First-principles data

VNbSe2S2 (P3m1) | rev-vdW-DF2 | density ρ 5.225 g/cm^3 | mean NN distance 2.460 Å | unit cell dimension a 3.341 Å | lattice constant c 12.03 Å | mean distance d_avg of the 6 nearest atoms from the Nb site 2.534 Å
PrLaAl2Si2 (Imm2) | PBE | density ρ 4.815 g/cm^3 | mean NN distance 2.715 Å | unit cell dimension a 4.275 Å | b 4.277 Å | lattice constant c 14.71 Å | mean distance d_avg of the 12 nearest atoms from the Pr site 3.256 Å
cubic strontium titanate (Pm-3m, No. 221), biaxially strained by +1.5% in the (001) plane | PBE | density ρ 4.874 g/cm^3 | mean NN distance 2.140 Å | minimum first-shell distance around Sr 2.796 Å | maximum distance from Sr to its first-shell neighbors 2.829 Å | lattice strain Δd/d0 of the (001) planes -0.889 % [experiment: unstrained SrTiO3 (Pm-3m): density 5.13 g/cm³ (specific gravity)]
PbZnS2 (R3m) | PBE | density ρ 5.239 g/cm^3 | mean NN distance 2.525 Å | unit cell dimension a 3.968 Å | lattice constant c 46.95 Å | mean distance d_avg of the 4 nearest atoms from the Zn site 2.399 Å
YAl₄BN₆ (P3m1, No. 156) | PBE | density ρ 3.668 g/cm^3 | mean NN distance 1.853 Å | unit cell dimension a 3.147 Å | lattice constant c 15.40 Å | mean distance d_avg of the 4 nearest atoms from the Y site 2.166 Å
ScGaN₂O₈ (P-4, No. 81) | PBEsol | density ρ 3.121 g/cm^3 | mean NN distance 1.465 Å | unit cell dimension a 4.683 Å | lattice constant c 6.566 Å | mean distance d_avg of the 4 nearest atoms from the N site 1.373 Å
TaVS₅ (Pm, No. 6) | PBEsol | density ρ 4.654 g/cm^3 | mean NN distance 2.282 Å | unit cell dimension a 4.600 Å | b 4.143 Å | lattice constant c 7.345 Å | angle β between the conventional lattice vectors a and c 91.54 °
GeBi₂Sb₂Se₇ (P3m1, No. 156) | rVV10 | density ρ 6.321 g/cm^3 | mean NN distance 2.895 Å | unit cell dimension a 4.160 Å | lattice constant c 22.56 Å | average Se-site bond length (first coordination sphere) 2.968 Å